optB88-vdW//rev-vdW-DF2 predicts that H loss from cyclo[CH<sub>2</sub>CH<sub>2</sub>CH<sub>2</sub>CH<sub>2</sub>CH]* to the surface, giving cyclo[CH<sub>2</sub>CH<sub>2</sub>CH<sub>2</sub>CHCH]* + H*, on Rh(111) (remark: the same calculation in rev-vdW-DF2 missed its lab check; the saddle is mainly another motion than the bond's breaking) has an activation energy from the adsorbed reactant of 0.28 eV. ωB97M-V//ωB97X-D3(BJ) gives TiHF⁻(g) → TiF⁻(g) + H(g) (remark: not checked against measurements; a ground state's spin is unsure; spin-contaminated) a ΔE of dissociation at 0 K of 2.56 eV. HSE gives S<sub>O</sub> in hexagonal La<sub>2</sub>O<sub>3</sub> [P-3m1] (Wyckoff 1a site, coordinated by 6 La and 6 O, mean neighbour distance 2.94 Å) (remark: this charge state isn't settled) a S–La nearest-neighbour bond length for charge 0 of 2.86 angstrom, an off-centre displacement of the S atom at charge 0 of 0.00 angstrom, a S–La nearest-neighbour bond length for charge -2 of 2.84 angstrom and an off-centre displacement of the S atom at charge -2 of 0.00 angstrom. HISS gives Se<sub>O</sub> in m-HfO<sub>2</sub> (3-fold Hf-coordinated O site, mean distance 2.08 Å, total magnetic moment 0 μB for q = +6 and 1 μB for q = +5, metastable configuration for q = +5) (remark: it has rearranged away from the named sites; one charge is never the lowest (negative U); an unsure charge correction; the host also self-traps holes; such values missed their lab check) a vertical transition energy for radiative hole capture, initial charge state +5 of 0.13 eV and a vertical photoionisation energy for hole release from charge state +6 of 4.02 eV. harmonic transition-state theory on r2SCAN+rVV10//rev-vdW-DF2 predicts that cleavage of hydrogen from surface-bound CH<sub>3</sub>CCH, with CH<sub>3</sub>CC and H both staying adsorbed, on θ-CuAl<sub>2</sub>(001) terminated by aluminum (remark: the same calculation in rev-vdW-DF2 missed its lab check on barriers) has a log10 k<sub>f</sub>(200 °C) in s⁻¹ of -3.3, a log10 k<sub>f</sub>(300 °C) in s⁻¹ of -0.3, a log10 k<sub>f</sub>(400 °C) in s⁻¹ of 1.8 and a log10 γ at 300 °C, γ = reaction probability per gas-surface collision of 0.0. r2SCAN+rVV10 gives a free-standing (100) film of 6 cation layers cut from monoclinic (P21/c) Hf0.5Zr0.5O2 (Hf and Zr in alternate planes, in-plane lattice relaxed, with areas as cut, bare) (remark: not checked against measurements) a CN_eff (cation layer 1 from the surface, two-face average) of 5.2, a CN_eff (cation layer 2 from the surface, two-face average) of 6.7 and a CN_eff (cation layer 3 from the surface, two-face average) of 6.7. ωB97M-V/SMD//B3LYP-D4 with 12 explicit outer waters gives the aqueous half-reaction [Ce(HO2)2(H2O)5]²⁺ + e⁻ ⇌ [Ce(HO2)2(H2O)5]⁺ (ligand, in any protonation state: peroxide) (remark: the method's mean absolute error on like measurements is 0.19 V) a standard electrode potential vs SHE of 1.12 V. rev-vdW-DF2 predicts that AlF<sub>3</sub>(ads) → AlF<sub>2</sub>(ads) + F(ads) on Al-terminated RuAl(100) (remark: this method puts whole depositions too far uphill) has a reaction energy E<sub>rxn</sub>, non-interacting separate adsorbates of 0.65 eV.